Formula  Case  Method  Remark  Total spin moment per cell [μ_B]  Maximum site-projected spin moment [μ_B]
orthorhombic iron disilicide  substitutional Au on the Fe site (Au_Fe) (site 2 of 2), 1 in 8  HSE06  doubtful  3  1.213